Task: estimate the ωB97M-V//ωB97X-D3(BJ) result for the gas-phase dissociative electron attachment e⁻ + Ga(OAc)2 → Ga(OAc)⁻ + OAc (remark: not checked against measurements).
Answer: thermochemical threshold energy at 0 K 2.35 eV

Q: What does rev-vdW-DF2//r²SCAN+rVV10 give for the reaction H* + H* → H2(g) (recombinative desorption) at neighbouring atoms of two dimers in one row (Ge-H and Ge-H) on otherwise clean Ge(001)-(2×1) with the first atom dimerised to one Sn atom (2.56 nm² cell) (remark: r2SCAN+rVV10 missed its lab check on barriers)?
A: The activation barrier is 1.29 eV and the reverse barrier (from the adsorbed products) is 0.69 eV.

Task: estimate the DD-r²SCAN result for an interstitial Fe atom in β-Si3N4 (net spin 3 μB at charge -1 and 2 μB at charge -2, in a metastable form at charge -2) (remark: such values missed their lab check).
Answer: relaxation energy (charge -1, from the geometry of charge -2) 0.77 eV, Huang Rhys factor (charge -1, from the geometry of charge -2) 16, effective phonon energy (charge -1, along the -1/-2 configuration coordinate) 38 meV, relaxation energy (charge -2, from the geometry of charge -1) 0.63 eV, Huang Rhys factor (charge -2, from the geometry of charge -1) 13 and effective phonon energy (charge -2, along the -1/-2 configuration coordinate) 36 meV

Task: estimate the detailed balance with unit sticking on optB88-vdW//rev-vdW-DF2 result for the cyclo-CH2CH2CH2CH2CH2 adsorption structure on NiAl(110) with Al/Ni surface termination (remark: the same calculation in rev-vdW-DF2 missed its lab check on binding energies).
Answer: log10 of the desorption rate constant in s⁻¹ (200 °C) 10.8, log10 of the desorption rate constant in s⁻¹ (300 °C) 11.5 and log10 of the desorption rate constant in s⁻¹ (400 °C) 12.0

Q: What does ωB97M-V//r²SCAN+rVV10 give for the reaction Mg* + 2 HCOOH(g) → Mg vacancy holding 2 H + Mg(HCOO)2(g) at a top Mg atom (originally bonded to 5 O) on adsorbate-free MgO(100) (1.41 nm² cell) (remark: r2SCAN+rVV10 missed its lab check on which materials etch)?
A: The overall reaction energy per atom removed is 0.65 eV.

Task: estimate the DFT-r2SCAN result for an O atom (bonded to 1 In, 1 Ga and 1 Zn; 3.28 Å from the defect) at an O vacancy holding one H (charge -1; as H on metal; the missing O was bonded to 1 In, 1 Ga and 2 Zn; nearest metals Zn at 1.6 Å, Zn at 1.9 Å, Ga at 2.2 Å, In at 2.6 Å and Ga at 3.0 Å) in InGaZnO4 quenched into the amorphous state at 3 K ps⁻¹ (remark: not checked against measurements; a learned potential made the glass; metals trap two of the electrons, and in HSE06 such forms are almost never as stable as charge +1; without the cell's charged background, about 0.2 eV higher per unit of positive charge; with the core hole its sign may differ).
Answer: initial-state O 1s binding-energy shift (relative to its element's mean in the defect-free film) -0.31 eV and initial-state O 1s binding-energy shift (relative to the same atom without the defect) 0.21 eV

Q: What does DFT-r2SCAN give for interstitial B in Mo (space group Im-3m) (in the lowest form on its migration path) (remark: the same calculation in PBEsol missed its lab check)?
A: The lowest principal value of the elastic dipole (positive if it expands the crystal) is 11.2 eV, the middle principal value of the elastic dipole (positive if it expands the crystal) is 11.2 eV and the highest principal value of the elastic dipole (positive if it expands the crystal) is 27.7 eV.

Task: estimate the transition-state theory on rev-vdW-DF2//r²SCAN+rVV10 result for tetrakis(dimethylamido)hafnium adsorbed on a full inhibitor layer of (dimethylamino)trimethylsilane (bound by SiMe3(NMe2) + H* → SiC3H9* + C2H7N; 2.5 per nm²) on amorphous HfO2 with 6.7 OH per 100 Å² of surface (1.19 nm² cell, gas at 10 Pa) (remark: not checked against measurements; one patch of a glass that a learned potential made; with estimated vibrations).
Answer: log10 of the equilibrium fractional coverage by the intact molecule, ignoring reactions (250 °C) -8.8

Task: estimate the rev-vdW-DF2 result for the C6H6/Ir(211) adsorption system.
Answer: zero-point energy change on adsorption 0 eV, net Bader charge on the adsorbate -0.07 e, work function change on adsorption (one adsorbate per 1.09 nm²) -0.99 eV and highest harmonic wavenumber of the adsorbate 3085 cm-1

Q: What does DD-PBE0 on HSE06 geometries give for a vacancy of O next to a vacancy of O in wurtzite ZnO (space group P63mc) (charge +1, spin 1/2, about C1 symmetry, nucleus: Zn with 3 O at 1.95 to 1.97 Å, 5.58 Å from the atom with the most spin) (remark: this charge is never the stable one)?
A: The quadrupole coupling eQVzz/h of ⁶⁷Zn is 23.0 MHz and the net spin on the atom (in its Voronoi cell) is 0.035 electrons.

Q: What does r²SCAN ΔSCF on r²SCAN+rVV10 geometries give for a Cl atom (in Cl3Ti; bonded to Ti; Cl-Ti 2.22 Å) of reacted TiCl4 (split into Cl3Ti (on Al and O) and Cl (on Al)) on Al2O3 (amorphous, bare surface) (coverage 0.90 per nm²) (remark: not checked against measurements; one small patch, and a learned potential made the glass; other products may be lower)?
A: The core-level Cl 2p3/2 binding-energy shift (relative to Cl bonded to Ti in gaseous TiCl4) is -1.17 eV, the initial-state part of the Cl 2p3/2 shift (relative to Cl bonded to Ti in gaseous TiCl4) is -0.26 eV and the final-state (screening) part of the Cl 2p3/2 shift (relative to Cl bonded to Ti in gaseous TiCl4) is -0.91 eV.

Q: What does r²SCAN+rVV10 give for bis(ethylcyclopentadienyl)ruthenium adsorbed on a full inhibitor layer of 1,3-dimethylimidazol-2-ylidene (bound by IMe → C5H7N2* + ½ H2; 3.8 per nm²), less one molecule per cell, on clean ruthenium (0001) surface (1.57 nm² cell)?
A: The shortest distance from the molecule's H to an inhibitor's H is 2.17 Å, the height of the precursor's Ru above the undisturbed layer's top heavy atom is 2.1 Å and the net Bader charge of the adsorbed molecule is -0.04 e.

Q: What does RPBE give for N solute at the CSL-matched Mo(110)‖Ru(0001) interface (one solute atom per 1.05 nm², matched at 15:16 surface cells, rotated by 24.7°, Ru strained by 3% and 0.9%) (remark: the same calculation in r2SCAN missed its lab check; an idealized interface, with no sites tried inside the Ru)?
A: The Rice-Wang change in the work of separation per solute atom (negative if embrittling) (solute on the Mo fracture surface) is -1.72 eV.

Task: estimate the r²SCAN+rVV10 result for the reaction C2H2(g) → C2H2* (addition to dangling bonds; one C atom bonds to each site) at an atom of a step's edge and a top atom bonded to it (bare Si and bare C) on otherwise H-terminated 4H-SiC(000-1) with bilayer steps (2.62 nm² cell) (remark: not checked against measurements).
Answer: adsorption energy before reaction (negative if bound) -0.39 eV and reaction energy (from the separated reactants to the product) -2.83 eV

Task: estimate the PBEsol on rescaled r²SCAN geometries result for a free-standing 2.97 nm thick (101) film of WSi2 (space group I4/mmm) (30 atomic layers, both faces Si-terminated and cut 0.99 Å above the next W layer) (remark: this method missed its lab check on elements' work functions).
Answer: work function 5.10 eV

Task: estimate the r²SCAN+rVV10 result for Pca2_1 ZrO2:(Al,Y) with 3.12% Al and 3.12% Y on the cation sublattice and 1.56% charge-compensating V_O on the O sublattice (stress-free, one quasi-random Zr30AlYO63 cell, uniform polarization reversal with oxygen crossing the cation planes, through Pbcm) (remark: not checked against measurements).
Answer: switching barrier 117.4 meV per formula unit, energy of the reversed state relative to the start, with the dopants left in place -0.1 meV per formula unit and spontaneous polarization (half the charge switched along c) 70.0 μC/cm²

Q: What does B3LYP-D4/C-PCM give for the first transition state in the aqueous cleavage of the In-N bond of [In(OH)3-NH2]⁻ (a cluster model of InN in an alkali) by HF with H3O⁺ (3 further explicit waters, etchant at 1 mol/L, its parts already together, a path on which the metal first binds the new group; at this point: In-F forms)?
A: The In-N distance (bond to the leaving group) is 2.230 Å, the magnitude of the imaginary frequency is 97 cm-1, the In-F distance (forming bond) is 2.815 Å and the angle between the forming bond and the bond to the leaving group is 70 degrees.

Q: What does PBE0-D3(BJ)//ωB97X-D3(BJ) give for the reaction AlH2F(g) + e⁻ → AlHF⁺(g) + H⁻(g) + e⁻ (remark: not checked against measurements)?
A: The thermochemical threshold energy at 0 K is 10.65 eV.

Task: estimate the DFT-PBEsol result for the Σ3 (112)[1-10] symmetric tilt grain boundary in CsCl-type RuAl (remark: not checked against measurements).
Answer: grain boundary energy 0.610 J/m²

Task: estimate the DFT-r2SCAN result for the asymmetric 48.9° grain boundary (1 -4 0)/(-10 -2 7) (Σ51) in fcc Al.
Answer: radius of the largest interstitial hole, to the nearest nucleus 2.22 Å

Q: What does PBE0-D3(BJ)/SMD//B3LYP-D4 with 12 explicit outer waters give for the binding of the C3H3N2⁻ anion to [Co(H2O)6]²⁺ yielding [Co(C3H4N2)(OH)(H2O)4]⁺ + H2O in water (ligand, in any protonation state: pyrazole) (remark: the same calculation in ωB97M-V/SMD missed its lab check; the method's mean absolute error on like measurements is 2.2 log units)?
A: The log10 of the binding constant at 25 °C is 9.1.

Q: What does DFT-r2SCAN give for the asymmetric 52.2° grain boundary (3 -4 0)/(2 -11 10) (Σ75) in fluorite CoSi2?
A: The excess volume per area is 0.14 Å, the shortest Si-Si distance is 2.30 Å, the shortest Si-Co distance is 2.17 Å and the shortest Co-Co distance is 2.44 Å.

Q: What does PBE0-D3(BJ)//ωB97X-D3(BJ) give for gaseous BHF (name: fluorohydridoboron) (remark: not checked against measurements)?
A: The vertical ionization energy is 9.37 eV, the vertical electron affinity is -0.11 eV, the adiabatic electron affinity is 0.18 eV and the anion vertical detachment energy is 0.49 eV.

Q: What does DFT-HSE06 give for regular network In-O bond near the interface of a-In3GaZn2O8 with an a-Al2O3 overlayer (3.3 Å into the amorphous In3GaZn2O8 from interface 2, total charge 0, reaction: In-O + H2O → In-OH + H-O) (remark: one path at one site in one model; an end point may not be fully relaxed; not checked against measurements)?
A: The energy of the initial state relative to the neutral site alone and H2O in the gas is 0.60 eV, the energy of the transition state relative to the neutral site alone and H2O in the gas is 1.01 eV and the energy of the final state relative to the neutral site alone and H2O in the gas is 0.27 eV.